Task: estimate the r²SCAN result for MgPd2Zr in I4/mmm.
Answer: volume per atom 17.3 Å3/atom

Task: estimate the r²SCAN result for ordered Sn0.25Si0.75 in R-3m (-3% biaxial strain in the (0001) plane).
Answer: volume per atom 22.5 Å3/atom